Crystal	Symmetry	Method	Theoretical band gap [eV]	expt.
MgSO3	#14	HSE06	6.44	-
LuNaK2P2	#72	HSE06	2.20	-
ZrPa2CoS5	#36	HSE06	0.00	-
GaMg2PN4	#31	HSE06	4.05	-
Bi6Ba4Se13	#11	r2SCAN+rVV10	0.70	-
AlLi3N2	#206	HSE06	4.15	band gap = 4.4 eV (cubic)
RuN3H6OCl3	#14	HSE06	3.45	-
Co3B	#82	r²SCAN	0.00	Co3B (Pnma): band gap = 0 eV (a metal, no gap)